Simulation summary

Calculations on a Zn atom (bonded to 4 O; 3.82 Å from the defect) at interstitial H (charge +1; as a hydroxyl; nearest metals Zn at 2.6 Å, Zn at 2.6 Å, In at 2.8 Å, In at 2.9 Å and Ga at 3.2 Å) in underdense amorphous InGaZnO₄ of density 5.24 g/cm³ with r2SCAN meta-GGA (remark: such values missed their lab check; a learned potential made the glass) yield a zinc-67 quadrupolar coupling C_Q of -25.6 MHz and an asymmetry ηQ of the quadrupole coupling tensor of 0.74.